1. silicon-I, Mn at a substitutional site (MnSi), charge 0, spin 3/2, about C3v symmetry, nucleus: Si with 3 Si at 2.33 to 2.34 Å and 1 Mn at 2.42 Å, 2.42 Å from the atom with the most spin: PBEsol on HSE06 geometries (remark: may be spin-contaminated; the isotropic part lacks core polarization) isotropic ²⁹Si hyperfine coupling a 16.3 MHz, axial ²⁹Si hyperfine coupling b (A∥ = a + 2b) -2.55 MHz